DFT results

* excess hydrogen atom in a-Ta<sub>4</sub>N<sub>5</sub>, single cell, highest saddle point on the lowest-barrier percolation path, Ta neighbors at 1.72, 1.80 and 2.00 Å, no ZPE correction: r2SCAN (remark: not checked against measurements; for H in metallic glasses such barriers are mostly above the measured ones; a learned potential made the glass) E<sub>a</sub> for permeation from H<sub>2</sub>(g) per atom 1.29 eV, activation barrier for diffusion 1.61 eV
* AlN(10-10), with one NH2 on each top Al and one H on each top N, etch step *Al + *NH2 + HF(g) + H2O(g) → *Al-F + H2O(g) + NH3(g) (HF turning NH2 into NH3, with H2O as the proton's relay), 0.93 nm² cell: HSE06-D3(BJ)//r2SCAN+rVV10 computed pre-reaction bandgap of the thin slab with surface states 4.92 eV, pre-reaction highest occupied energy level of the slab with respect to vacuum -5.92 eV, slab LUMO energy vs. vacuum before the reaction step -1.00 eV, computed band gap E<sub>g</sub> of the thin slab after reaction (surface states included, any gas-phase product removed) 4.92 eV, E<sub>HOMO</sub> of the reacted slab (E<sub>vac</sub> = 0, any gas product removed) -6.23 eV, bottom of the slab's unoccupied states relative to vacuum at the end of the step, with any evolved gas removed -1.31 eV
* the gas-phase dissociative electron attachment e⁻ + Ga(SiCl3)Cl2 → GaCl2⁻ + SiCl3: r2SCAN-D4//ωB97X-D3(BJ) (remark: not checked against measurements) E<sub>th</sub> (thermochemical, 0 K) -0.30 eV
* gaseous SeH(tBu), name: (tert-butyl)hydridoselenium: B2GP-PLYP-D3(BJ)//ωB97X-D3(BJ) VIE 8.56 eV